NbW2Mo8 (space group C2/m), neutral C interstitial, 33-atom cell by SOGGA -> density of states within about 0.4 eV of the Fermi level 0.594 states/eV per atom
tetragonal Zr2TiNb2N5 (space group I4mm, No. 107), (110) face, thickness t = 4.4 Å by DFT (r2SCAN) -> surface energy 1.4 J/m2
orthorhombic AgSeSTaO7 (space group Ama2, No. 40) by rev-vdW-DF2 (remark: doubtful) -> electron effective mass 1.16 m_e
triclinic Al11RhO18 (space group P-1, No. 2), long dopant–dopant distance by DFT (PBEsol) -> interaction energy of the pair (negative for attraction) -0.044 eV
tetragonal AgAl (space group P4/mmm, No. 123), (100) face, thickness t = 12.8 Å by SOGGA -> work function 4.2 eV
LaIrNi2 (space group R3m) by DFT (PBEsol) -> volume 18 Å³/atom
rhombohedral Sc2InS (space group R3m, No. 160), (11-20) face, thickness t = 3.5 Å by r²SCAN+SOC -> work function 3.4 eV
Pd13Si2 (space group P-1), Bi substituting for Si, 1 in 4 by r²SCAN+SOC -> density of states within about 0.4 eV of the Fermi level 0.814 states/eV per atom
tetragonal Ta2MoGa2 (space group P4/mbm, No. 127) by AM05 -> density of states within about 0.4 eV of the Fermi level 0.381 states/eV per atom
tetragonal Sr5Ga2Bi (space group I4/mcm, No. 140) by DFT (r2SCAN) -> density of states within about 0.4 eV of the Fermi level 0.794 states/eV per atom
Mo2N3 (space group Cm) by DFT (r2SCAN) -> lattice constant a 4.990 Å, lattice constant b 8.588 Å, lattice constant c 5.315 Å
tetragonal LaTa2Fe3 (space group P4/mmm, No. 123), (110) face, thickness t = 4.3 Å by optPBE-vdW -> work function 3.6 eV
Ba2CoN2, (001) film, thickness: approx. 13 Å, indexing: ordered cell by DFT (PBEsol) -> lattice constant a 4.015 Å, mean distance to the nearest neighbour 2.154 Å, height between the outermost atoms 10.06 Å
rhombohedral ordered In0.2Al0.8P0.2As0.8 (space group R3m, No. 160), Ge replacing As (Ge_As) (site 3 of 4), site fraction 1/16 by r²SCAN+rVV10 -> substitution energy 1.9 eV
tetragonal Pd2Cu (space group I4/mmm, No. 139), (110) face, thickness t = 9.6 Å by DFT (PBEsol) -> density of states within about 0.2 eV of the Fermi level 1.328 states/eV per atom
tetragonal Pd9Ni2Te (space group P4/mmm, No. 123), neutral Pd-on-Ni antisite (Pd_Ni), 24-site supercell, all Δμ = 0 relative to the elemental phases by DFT (r2SCAN) (remark: doubtful: the run may have ended in a false, metastable or unconverged electronic or spin state) -> formation energy -0.3 eV